Calculated properties

Task: estimate the r²SCAN result for Ti₂ZrCaO₇ (space group P-1).
Answer: rigidity modulus 92.0 GPa, Young modulus 235 GPa, transverse contraction ratio 0.28, mass per unit volume 4.44 g/cm3, bulk modulus −V(∂P/∂V) 172 GPa and universal elastic anisotropy index 0.16